Computed values

CeAu2Al [#225] by LDA → magnetic moment per atom 0.0 μB per atom
MoTeS$_{4}$ [P2/m], biaxial ε$_{∥}$ = +3%, (100) plane by HSEsol → magnetic moment per atom 0.3 μB per atom
hcp Ni, strained +1.5% in shear between [1$\bar{1}$00] and [11$\bar{2}$0] by r²SCAN+rVV10 → magnetic moment per atom 0.7 μB per atom; vs measured: unstrained Ni (Fm-3m): saturation moment per atom 0.616 μB (extrapolated to 0 K)
NiV [Pm$\bar{3}$m] by HSEsol → magnetic moment per atom 1.5 μB per atom
VPdGeSi [Pmn2$_{1}$], fixed HfPdGeSi cell by r²SCAN+D3(BJ)-ATM → magnetic moment per atom 0.5 μB per atom
FeNi$_{2}$Ag [R$\bar{3}$m] by PBEsol → magnetic moment per atom 1.0 μB per atom
LiFeBr4 [I-4] by SCAN+rVV10 (remark: doubtful: it relaxed to a cell whose proportions differ from the given one's by over 8%) → magnetic moment per atom 0.8 μB per atom
CoGa [P2$_{1}$3] by AM05 → magnetic moment per atom 0.0 μB per atom
MnNiO$_{2}$ [Cmmm], fixed MgNiO$_{2}$ cell by HSE06 → magnetic moment per atom 1.2 μB per atom
CrFeCoGaC [Pmmm] by LDA → magnetic moment per atom 0.5 μB per atom
Ni$_{3}$CuPt$_{2}$ [C2/m] by AM05 → magnetic moment per atom 0.4 μB per atom
Y2VAu3 [R-3m] by r2SCAN → magnetic moment per atom 0.7 μB per atom